First-principles data

| formula | system | method | remark | shortest Cu–Cu bond length [angstrom] | longest Cu–Cu bond length [angstrom] | Cu–S bond length to the adsorbate [angstrom] |
|---|---|---|---|---|---|---|
| bare Cu(111) slab | surface Cu atom (bonded to 9 Cu, and to S of the adsorbate; 0.1 Å above the adsorbate-free surface's top heavy atom; one of 4 alike) beside reacted Me2S2 (split into 2 × CH3S (on Cu)), surface concentration Γ = 1.14 nm⁻² | r2SCAN+rVV10 | other products may be lower | 2.51 | 2.58 | 2.25 |